Calculated properties

LaPd2Sb [R-3m] / PBEsol / resistivity times mean free path, ρλ (mean over directions): 16.60 10⁻¹⁶ Ω m² / resistivity times mean free path, ρλ (in the basal plane): 14.11 10⁻¹⁶ Ω m² / resistivity times mean free path, ρλ (along c): 25.66 10⁻¹⁶ Ω m² / Poisson's ratio (Hill average): 0.352 / longitudinal speed of sound in a polycrystal: 3.756 km/s / transverse speed of sound in a polycrystal: 1.794 km/s
NiCu₂In [P4/mmm], cell parameters taken from NiCu₂Al / r2SCAN / resistivity times mean free path, ρλ (mean over directions): 7.221 10⁻¹⁶ Ω m² / resistivity times mean free path, ρλ (in the basal plane): 6.962 10⁻¹⁶ Ω m² / resistivity times mean free path, ρλ (along c): 7.803 10⁻¹⁶ Ω m²
LaYSiSe [R3m] / PBEsol / resistivity times mean free path, ρλ (mean over directions): 50.13 10⁻¹⁶ Ω m² / resistivity times mean free path, ρλ (in the basal plane): 41.78 10⁻¹⁶ Ω m² / resistivity times mean free path, ρλ (along c): 83.51 10⁻¹⁶ Ω m² / Poisson's ratio (Hill average): 0.281 / longitudinal speed of sound in a polycrystal: 4.635 km/s / transverse speed of sound in a polycrystal: 2.560 km/s
AlY₂Sc [P4/mmm] / PBEsol / resistivity times mean free path, ρλ (mean over directions): 16.98 10⁻¹⁶ Ω m² / resistivity times mean free path, ρλ (in the basal plane): 18.26 10⁻¹⁶ Ω m² / resistivity times mean free path, ρλ (along c): 14.90 10⁻¹⁶ Ω m² / Poisson's ratio (Hill average): 0.289 / longitudinal speed of sound in a polycrystal: 4.710 km/s / transverse speed of sound in a polycrystal: 2.564 km/s
Zr₂VIn [P4/mmm] / PBEsol / resistivity times mean free path, ρλ (mean over directions): 11.40 10⁻¹⁶ Ω m² / resistivity times mean free path, ρλ (in the basal plane): 8.486 10⁻¹⁶ Ω m² / resistivity times mean free path, ρλ (along c): 36.33 10⁻¹⁶ Ω m² / Poisson's ratio (Hill average): 0.354 / longitudinal speed of sound in a polycrystal: 4.689 km/s / transverse speed of sound in a polycrystal: 2.228 km/s